BaHf on amorphous ZrO2 | r²SCAN (remark: a learned potential made the glass) | Φ_m,vac (separated metal slab): 2.439 eV | unrelaxed work of separation: 2.733 J/m²
crystalline Hf3WC4/Al2O3 stack | r2SCAN with HSE06 band edges (remark: a learned potential made the glass; doubtful) | Schottky barrier Φ_p: 4.413 eV
C2/c Ta2O5(100) on Pnma YFeO3(110) | r2SCAN+rVV10 | work of separation: 1.72 J/m² | shortest nearest-neighbor distance across the interface: 2.04 angstrom | interfacial dipole shift: 1.56 eV
bilayer Bi | r2SCAN+rVV10 | work of separation: 0.383 J/m² | interlayer shear stiffness: 39.3 GPa/nm | spacing between the closest atomic planes of the two layers: 2.659 angstrom
Pt(111) on CaO(001) (rock salt structure) | r2SCAN+rVV10 | film–substrate separation: 2.52 angstrom
antimonene on SnS | r2SCAN+rVV10 | interlayer adhesion energy: 18.38 meV Å⁻² | interfacial distance: 3.395 angstrom | dipole-induced potential step at the interface: 0.029 eV
PdIn in contact with AlGaAs2(001) | r²SCAN | interface energy: 0.90 J/m²
orthorhombic YGe(010) deposited on orthorhombic SrCaGe(001) | r2SCAN+rVV10 with HSE06 band edges (remark: this method failed a lab check: a barrier's change between two metals on one substrate) | Schottky barrier Φ_n: 0.40 eV | Schottky barrier Φ_p: 0.46 eV
B2 TbMg(111) on tetragonal V5Si3(101) | r2SCAN+rVV10 | work of separation: 3.21 J/m² | shortest nearest-neighbor distance across the interface: 2.58 angstrom | contact potential difference: -1.60 eV
trigonal CdAs2O6(10-12)/SiO2(001) [I-42d] heterostructure | r2SCAN+rVV10 with HSE06 band edges | VBO (film − the substrate): 0.45 eV | CBO (film − the substrate): -3.16 eV
LaIr5 on SiGe(110) | r2SCAN with HSE06 band edges (remark: this method failed its lab check) | Schottky barrier Φ_n: 0.76 eV | Schottky barrier Φ_p: 0.27 eV
orthorhombic YAlO3(100)/rock-salt TbN(100) heterostructure | r2SCAN+rVV10 with HSE06 band edges (remark: 4f levels left out) | VBO (film − the substrate): -3.67 eV | CBO (film − the substrate): 2.96 eV
bcc Mo(110) deposited on orthorhombic YF3(010) | r2SCAN+rVV10 with HSE06 band edges (remark: this method failed a lab check: a barrier's change between two metals on one substrate) | Schottky barrier Φ_n: 3.33 eV | Schottky barrier Φ_p: 6.98 eV
ZrSe2/MoTe2 heterobilayer | r2SCAN+rVV10 with HSE06 band edges (remark: this method failed a lab check: barrier for holes) | VBO (bottom layer − the top layer): 0.768 eV
TiSi2(111) [Fddd] deposited on chalcopyrite AgInTe2(110) | r2SCAN+rVV10 with HSE06 band edges (remark: this method failed a lab check: a barrier's change between two metals on one substrate) | Schottky barrier Φ_n: -0.01 eV | Schottky barrier Φ_p: 0.81 eV
MoN in contact with GaN(0001) | r2SCAN with HSE06 band edges (remark: this method failed its lab check) | Schottky barrier Φ_n: 0.57 eV | Schottky barrier Φ_p: 2.59 eV
Fd-3m ZrW2(111) on Cmc21 Si2N2O(110) | r2SCAN+rVV10 with HSE06 band edges (remark: this method failed a lab check: a barrier's change between two metals on one substrate) | Schottky barrier Φ_n: 3.30 eV | Schottky barrier Φ_p: 3.35 eV
NiAs-type RhTe(10-10) on cubic SrTiO3(110) | r2SCAN+rVV10 | shortest nearest-neighbor distance across the interface: 3.20 angstrom | interfacial dipole shift: -0.61 eV
fcc Al(111) on cubic Cs2SnCl6(111) | r2SCAN+rVV10 | shortest nearest-neighbor distance across the interface: 2.26 angstrom | interfacial dipole shift: 0.04 eV
rhombohedral ZnTiO3(0001) on rhombohedral ZrCl2(0001) | r2SCAN+rVV10 | work of separation: 0.36 J/m² | shortest nearest-neighbor distance across the interface: 2.65 angstrom | interfacial dipole shift: 0.50 eV
I-42d AgAlSe2(101) on I-42d MgSiAs2(101), fit 2 | r2SCAN+rVV10 with HSE06 band edges (remark: this method missed its lab check) | VBO (film − the substrate): -0.15 eV | CBO (film − the substrate): 0.41 eV
tetragonal ZnSnP2(110)/cubic AlP(110) heterostructure | r2SCAN+rVV10 (remark: not checked against measurements) | VBO (film − the substrate): 0.72 eV | CBO (film − the substrate): 0.13 eV
Cd on 6H-SiC(0001) | r2SCAN with HSE06 band edges (remark: this method failed its lab check) | Schottky barrier Φ_n: 1.08 eV | Schottky barrier Φ_p: 1.83 eV
amorphous Ta0.7Ho0.3O2.2 on GaN | dielectric-dependent PBE0 (remark: a learned potential made the glass; 4f levels left out) | calculated dielectric film band gap (E_g): 5.766 eV